a free-standing (101) slab of tetragonal (P42/nmc) HfO2 with 6 cation layers (indexed on a 3.6 × 3.6 × 5.2 Å cell, bare, doped with 1 Ce for Hf per 45 Å² cell, dopants in the outermost cation layer) was studied in one-shot HSE06 on r2SCAN+rVV10 orbitals and geometries (remark: not checked against measurements; the doped film is only metastable), where its solution energy (taking up fluorite CeO2 and giving off monoclinic HfO2) equals -0.768 eV per Ce.